## isolated Re adatom on Al(111)
r2SCAN+rVV10 results
remark: the adatom is metastable, as it's lower once it enters or rearranges the surface; functionals disagree on its spin
distance to the nearest Al atom (at its lowest site): 2.37 Å
height above the clean surface's outermost atom (at its lowest site): 1.56 Å
magnitude of its Hirshfeld spin moment (at its lowest site): 1.22 μB